Calculated properties

r2SCAN meta-GGA predicts that an In atom (bonded to 5 O; 3.54 Å from the defect) at interstitial H (charge -1; as H on metal; nearest metals Ga at 1.6 Å, In at 2.7 Å, Ga at 2.7 Å, Ga at 2.9 Å and Zn at 2.9 Å) in InGaZnO4 in a low-density amorphous state at 5.24 g/cm³ (remark: such values missed their lab check, which had only other elements; a learned potential made the glass; usually not the lowest form at this charge; the sign means little, as η is near 1) has a ¹¹⁵In quadrupolar coupling constant C_Q of -87 MHz and a quadrupolar asymmetry parameter ηQ of 0.92.
HSE06 on r2SCAN geometries gives an In atom (bonded to 6 O; 3.78 Å from the defect) at an O vacancy holding two H (charge +2; as one H on metal and a hydroxyl; the missing O was bonded to 1 In and 2 Ga; nearest metals In at 2.0 Å, Ga at 2.2 Å, Ga at 2.2 Å, Ga at 3.2 Å and In at 3.3 Å) in amorphous In-Ga oxide (In:Ga = 1:1) (remark: such values missed their lab check, which had only other elements; a learned potential made the glass; the structure isn't a minimum in HSE06) a ¹¹⁵In quadrupolar coupling constant C_Q of 147 MHz.